Calculated properties

Q: What does N12 give for MgCdZn2O4 (magnesium cadmium zinc oxide) (space group Cmmm) (+0.75% shear strain between [010] and [001])?
A: The energy relative to the unstrained cell is 0.101 meV/atom and the shear stress is 0.480 GPa.